compound & space group & system & method & remark & ¹⁷⁷Hf Fermi contact hyperfine interaction [MHz] & ¹⁷⁷Hf anisotropic hyperfine parameter b (A∥ = a + 2b) [MHz] \\
\hline
orthorhombic hafnium oxide HfO$_{2}$ & No. 29 & substitutional Sc impurity at the Hf site (Sc$_\text{Hf}$), charge +1, spin 1, about C1 symmetry, nucleus: Hf with 7 O at 2.09 to 2.22 Å, 2.14 Å from the atom with the most spin & DD-PBE0 on HSE06 geometries & a lower, rearranged state exists; the electron may be partly the host's own; the isotropic part lacks core polarization & -10.1 & -0.39 \\
HfZrO4 & Pc & Ta on Hf's site next to Y on Zr's site, polar orthorhombic phase, Hf and Zr in alternate (001) planes, charge +1, spin 1/2, about C1 symmetry, nucleus: Hf with 7 O at 2.05 to 2.21 Å, 2.16 Å from the atom with the most spin & r2SCAN on HSE06 geometries & a lower, rearranged state exists; the isotropic part lacks core polarization & -19.2 & 0.57 \\
monoclinic ZrO$_{2}$ & No. 14 & Hf–Si complex (Hf$_\text{Zr}$–Si$_\text{Zr}$), charge -1, spin 1/2, about C1 symmetry, nucleus: Hf with 7 O at 2.04 to 2.26 Å, part of the defect, 3.45 Å from the atom with the most spin & DFT-HSE06 & the isotropic part lacks core polarization & 14.8 & 0.99 \\
HfSiO4 & I41/amd & Ti on Hf's site next to a vacancy of Si, charge -1, spin 1/2, about C2v symmetry, nucleus: Hf with 8 O at 2.12 to 2.18 Å, 2.14 Å from the atom with the most spin & DFT-HSE06 & the isotropic part lacks core polarization & -9.13 & 0.41 \\
alpha-quartz SiO$_{2}$ & No. 154 & Hf–P complex (Hf$_\text{Si}$–P$_\text{Si}$), charge 0, spin 1/2, about C1 symmetry, nucleus: Hf with 5 O at 1.91 to 2.82 Å, part of the defect, 3.17 Å from the atom with the most spin & DFT-HSE06 & this charge is never the stable one; the isotropic part lacks core polarization & 3.16 & 0.22 \\
alpha-Al2O3 & R-3c & C on Al's site next to Hf on Al's site, charge +1, spin 1/2, about C3 symmetry, nucleus: Hf with 6 O at 1.99 to 2.08 Å, part of the defect, 3.09 Å from the atom with the most spin & DD-PBE0 on HSE06 geometries & this charge is never the stable one; the isotropic part lacks core polarization & -5.79 & 0.10 \\
wurtzite AlN & P63mc & Hf on Al's site next to Mg on Al's site, charge -1, spin 1/2, about Cs symmetry, nucleus: Hf with 5 N at 2.04 to 2.92 Å, part of the defect and with the most spin & r2SCAN on HSE06 geometries & hardly checked against measurements for such a metal; the orbital term is left out, and may be large; the isotropic part lacks core polarization & 94.8 & 24.0 \\